Q: What does TM give for a substitutional tantalum impurity at the niobium site in full-Heusler NbNi2Ga (1-in-8 replacement)?
A: The density of states within about 0.4 eV of the Fermi energy is 0.646 states/eV per atom.

Task: estimate the WC result for ε-TaN in P-62m, #189.
Answer: density of states within about 0.2 eV of the Fermi energy 0.100 states/eV per atom

Task: estimate the HSE06+D3(BJ) result for a 2D slab of ordered BiOBr0.5I0.5 in P4mm, #99 (2-layer slab).
Answer: computed lowest direct bandgap 2.817 eV and reciprocal of the direction-averaged inverse hole effective mass 0.444 m_0

Task: estimate the SevenNet-0 (machine-learned potential) result for a neutral strontium vacancy defect in SrZnO2 in P3_121, #152 (relative to the pure elements, supercell of 36 atoms).
Answer: defect formation enthalpy ΔHf 6.2 eV

Task: estimate the BEEF-vdW result for W3VS7Te in P1, #1 (remark: doubtful).
Answer: density of states within about 0.4 eV of the Fermi energy 0.410 states/eV per atom

Q: What does r2SCAN give for a (010)-oriented surface of Y6AuSe5 in C2/m, #12 (d_slab = 12.1 Å) (remark: doubtful: it includes the strain energy of another functional's geometry)?
A: The surface energy per unit area is 0.9 J/m^2.

Task: estimate the HSE06 result for a (001)-oriented surface of NaAlSe2 in C2/m, #12 (d_slab = 5.6 Å).
Answer: ionization potential 6.8 eV

Task: estimate the LDA result for a (010)-oriented surface of VMo2 in P2_1/m, #11 (d_slab = 10.9 Å).
Answer: work function φ 4.8 eV

Task: estimate the PBEsol result for a (010)-oriented surface of Rb2AgNbS4 in Fddd, #70 (d_slab = 13.5 Å).
Answer: computed bandgap energy 1.7 eV

Task: estimate the PBEsol result for RuZn6 in Fm-3m, #225.
Answer: density of states within about 0.4 eV of the Fermi energy 0.345 states/eV per atom, Hill-averaged shear modulus GH 56.42 GPa, polycrystalline Young's modulus (Hill) 146.8 GPa, elastic stiffness constant C11 165.4 GPa, elastic stiffness constant C12 101.5 GPa and elastic stiffness constant C44 82.50 GPa

Q: What does r2SCAN give for the (100) surface of BaMg2AgZn in I4mm (9.1 Å film)?
A: The work function φ is 3.1 eV.

Task: estimate the r2SCAN result for MnFeCo4Ni8 in Cm, #8.
Answer: density of states within about 0.4 eV of the Fermi energy 0.975 states/eV per atom, degree of spin polarisation around EF -68.32 %, max. atomic spin moment ms 3.365 Bohr magnetons and excess enthalpy over a mechanical mixture of R3m FeCo2Ni4 and R3m MnCo2Ni4 0.078 meV atom⁻¹

Task: estimate the r2SCAN result for a neutral H interstitial in Sc2Se in P-3m1 (27-atom cell, from the pure elements).
Answer: defect formation enthalpy ΔHf -1.3 eV

Q: What does r2SCAN give for a substitutional sulfur impurity at the oxygen site (site 1 of 2) in Mn2InTaO6 in R3, #146 (1-in-24 replacement)?
A: The substitutional energy is 3.4 eV.

Task: estimate the LDA result for a neutral boron-on-aluminum antisite (site 1 of 2) in GaAl2B3N6 in Pm, #6 (relative to the pure elements, supercell of 24 atoms) (remark: doubtful: it includes the strain energy of another functional's geometry).
Answer: defect formation enthalpy ΔHf 0.9 eV

Task: estimate the HSE12s result for VCdI4 in C2/m, #12.
Answer: max. atomic spin moment ms 2.704 Bohr magnetons

Task: estimate the HSEsol result for a (010)-oriented surface of KBr2 in C2/m, #12 (d_slab = 9.8 Å).
Answer: computed bandgap energy 3.3 eV

Task: estimate the PBEsol result for a substitutional indium impurity at the silicon site in HfNi2Si2 in I4/mmm, #139 (1-in-10 replacement).
Answer: density of states within about 0.4 eV of the Fermi energy 0.579 states/eV per atom

Task: estimate the MS0 result for a neutral Si vacancy (site 2 of 5) in Sn2Si5C4Ge3 in P1 (28-atom cell, from the pure elements) (remark: doubtful: it includes the strain energy of another functional's geometry).
Answer: defect formation enthalpy ΔHf 0.4 eV

Task: estimate the PET-OMat-S (machine-learned potential) result for a substitutional iron impurity at the ruthenium site in YRu2Ga2C in P4/mmm, #123 (1-in-8 replacement).
Answer: substitutional energy 0.3 eV

Task: estimate the r2SCAN result for a substitutional chlorine impurity at the sulfur site in ordered Mg0.25Zn0.75S in I-42m, #121 (1-in-16 replacement) (remark: doubtful).
Answer: substitutional energy 1.9 eV

Task: estimate the LDA (VWN) result for Nb2RhAl3 in P6_3/mmc, #194 (remark: doubtful: the average over energy may be far from the value at the Fermi level itself, and can even change the other way).
Answer: density of states within about 0.4 eV of the Fermi energy 0.585 states/eV per atom

Task: estimate the Stillinger-Weber (force field) result for ordered Cd0.25Zn0.75Se0.5Te0.5 in R3m, #160.
Answer: cell volume per atom 27 Å³ per atom

Q: What does HSE06 give for a neutral sulfur vacancy defect in ordered BeHgS0.5Te1.5 in Pmm2, #25 (relative to the pure elements, supercell of 32 atoms) (remark: doubtful: it includes the strain energy of another functional's geometry)?
A: The defect formation enthalpy ΔHf is 1.6 eV.